[r2SCAN] Sn3Ge3Si6N16 [P1, #1], -0.75% equibiaxial strain in (010): lattice parameter a = 5.931 Å, cell length b = 8.156 Å, lattice constant c = 8.084 Å, crystallographic density D_x = 4.711 g/cm³, average nearest-neighbor distance = 1.762 Å, shortest Ge nearest-neighbour distance = 1.803 Å
[PBEsol] Ga5P4As [R3m, #160]: crystallographic density D_x = 4.417 g/cm³, average nearest-neighbor distance = 2.361 Å, lattice parameter a = 3.875 Å, lattice constant c = 47.47 Å, average Ga-site bond length (4 nearest neighbors) = 2.373 Å
[LDA] Pt2SSeTe2 [Pm, #6], +1% equibiaxial strain in (001): electronic density of states near the Fermi level (within about 0.2 eV) = 0.331 states/eV per atom
[r2SCAN] Cd5HgS3Se3 [P3m1]: bulk modulus B = 55 GPa
[r2SCAN] W2Nb2As3P5 [Cm, #8], uniaxial strain ε = +1% along [010] (remark: doubtful: the average over energy may be far from the value at the Fermi level itself, and can even change the other way): electronic density of states near the Fermi level (within about 0.4 eV) = 0.286 states/eV per atom
[r2SCAN] Ga4ScYN6 [Cm, #8], +1.6% equibiaxial strain in (100): lattice parameter a = 5.729 Å, cell length b = 10.28 Å, lattice constant c = 5.306 Å, crystallographic density D_x = 5.282 g/cm³, average nearest-neighbor distance = 1.996 Å, shortest Sc nearest-neighbour distance = 2.127 Å
[PBEsol] SnHfSr2O6 [C2/m, #12], pressure: 4 GPa: V/N = 13.0 Å^3/atom
[r2SCAN] Nb3HfN4 [R-3m, #166], pressure: 8 GPa: electronic density of states near the Fermi level (within about 0.2 eV) = 0.369 states/eV per atom